Calculated properties

[HSE06 hybrid DFT] AlN₄PZn₂ [Pc, #7]: formation energy = -0.8 eV atom⁻¹
[r2SCAN meta-GGA] La₄Ni₃Pt [Pmm2, #25]: formation energy = -0.5 eV atom⁻¹
[r2SCAN meta-GGA] Ta4SiB5 [Cmcm]: formation energy = -0.7 eV atom⁻¹
[r2SCAN meta-GGA] Ag8In3 [C2/m]: formation energy = 0.0 eV atom⁻¹
[HSE06 hybrid DFT] AgBi₂O₁₀TaTe₂ [P-1, #2]: formation energy = -1.4 eV atom⁻¹
[r2SCAN meta-GGA] HfLi₂O₆Te [R-3, #148]: formation energy = -2.3 eV atom⁻¹
[r2SCAN meta-GGA] GeO₈Si₃ [P3₂21, #154]: formation energy = -2.7 eV atom⁻¹
[r2SCANh] Ga23Sn6IrO48 [P1]: formation energy = -2.0 eV atom⁻¹
[r2SCAN+rVV10] Be₄Se₃Te [I-42m, #121]: formation energy = -0.8 eV atom⁻¹
[HSE06 hybrid DFT] TlCa6La6Ga17O6S36 [P1]: formation energy = -1.6 eV atom⁻¹
[r2SCAN meta-GGA] Pd7Al13 [P3m1]: formation energy = -0.7 eV atom⁻¹
[r2SCAN meta-GGA] magnesium phosphide [P4₂/nmc, #137]: formation energy = -0.8 eV atom⁻¹; vs experiment: Mg3P2 (Ia-3): formation enthalpy -464.42 kJ/mol (298 K)
[r2SCAN meta-GGA] ScSeS [C2/m]: formation energy = -1.6 eV atom⁻¹
[rev-vdW-DF2] SrIrIn2 [Cmcm]: formation energy = -0.4 eV atom⁻¹
[r2SCAN meta-GGA] N₁₃V₂W₁₀ [Pmm2, #25]: formation energy = -0.6 eV atom⁻¹
[r2SCAN meta-GGA] Mn2Cu2In3 [Pnma]: formation energy = 0.0 eV atom⁻¹